First-principles data

LDA predicts that the Y5Sc4In4(101) surface (I4/m, tetragonal) (4.4 Å thick film) (remark: doubtful: it includes the strain energy of another functional's geometry) has a specific surface energy of 1.38 J/m2. r2SCAN+rVV10 predicts that the In3Al2NP4(010) surface (Cm, monoclinic) (7.8 Å thick film) has a specific surface energy of 0.96 J/m2. r2SCAN gives the Ir2CuAl4(10-11) surface (R-3m, rhombohedral) (10.8 Å thick film) a specific surface energy of 2.14 J/m2. HISS predicts that the (110) surface of Co3CuAl2 (P4mm) (5.9 Å film) (remark: doubtful: it includes the strain energy of another functional's geometry) has a specific surface energy of 1.23 J/m2. BEEF-vdW gives the (100) surface of MgPd5Zn2 (I4/mmm) (4.1 Å film) (remark: doubtful: it includes the strain energy of another functional's geometry) a specific surface energy of 1.26 J/m2. PBEsol gives the (110) surface of Zr2MnRh (P4/mmm) (4.5 Å film) (remark: doubtful: a missing or small moment may come from starting with too little spin, or none) a specific surface energy of 1.99 J/m2. PBEsol gives the (10-10) surface of La3RhIn3Sn2 (P-62m) (6.6 Å film) a specific surface energy of 0.90 J/m2. r2SCAN+D3(BJ)-ATM predicts that the In6P5As(100) surface (C2, monoclinic) (12.5 Å thick film) has a specific surface energy of 0.82 J/m2. LDA gives the (010) surface of BiIn3S6 (P21/m) (7.7 Å film) (remark: doubtful: it includes the strain energy of another functional's geometry) a specific surface energy of 0.54 J/m2. EAM (force field) gives the FeCo2(11-20) surface (P-3m1, trigonal) (7.9 Å thick film) a specific surface energy of 1.85 J/m2. HISS gives the (100) surface of NiSb2O6 (P42/mnm) (9.3 Å film) (remark: doubtful: it includes the strain energy of another functional's geometry) a specific surface energy of 1.55 J/m2. PBEsol predicts that the (100) surface of Rb2BaSn2Se4 (C2/m) (8.1 Å film) has a specific surface energy of 0.20 J/m2.